## In5S8 (I-4m2), Al substituting for In (4-fold site), 1 in 10
DFT (PBEsol) results
unit-cell edge length a: 7.462 angstrom
c: 10.58 angstrom
mean dopant–neighbour distance over the 4 closest atoms: 2.309 angstrom
relative change in volume per atom: -2.851 %

## Sc2Rh4Cu2B (#139), Al incorporated on the B sublattice (Al_{B}), 1 in 4
DFT (r2SCAN) results
unit-cell edge length a: 5.783 angstrom
c: 7.536 angstrom
mean dopant–neighbour distance over the 6 closest atoms: 2.284 angstrom
relative change in volume per atom: 3.009 %

## La8SnSb3Te4 (#166)
DFT (r2SCAN) results
unit-cell edge length a: 9.252 angstrom
c: 22.66 angstrom

## Mn2Fe2Co (#139)
DFT (r2SCAN) results
unit-cell edge length a: 2.806 angstrom
c: 14.35 angstrom

## Al8P5Sb3 (Amm2)
DFT (r2SCAN) results
unit-cell edge length a: 4.056 angstrom
lattice parameter b: 8.123 angstrom
c: 22.88 angstrom

## triclinic CaGe2O5, In incorporated on the Ge sublattice (In_{Ge}) (site 1 of 3), 1 in 8
DFT (r2SCAN) results
unit-cell edge length a: 5.513 angstrom
lattice parameter b: 5.588 angstrom
c: 7.046 angstrom
mean dopant–neighbour distance over the 6 closest atoms: 2.122 angstrom
relative change in volume per atom: 4.528 %

## Hf2AuN (#194)
DFT (r2SCAN) results
unit-cell edge length a: 3.248 angstrom
c: 13.88 angstrom

## In2SnO5 (#63), Ge incorporated on the In sublattice (Ge_{In}), 1 in 8
DFT (r2SCAN) results
unit-cell edge length a: 3.972 angstrom
lattice parameter b: 10.70 angstrom
c: 10.56 angstrom
mean dopant–neighbour distance over the 6 closest atoms: 2.083 angstrom
relative change in volume per atom: -0.883 %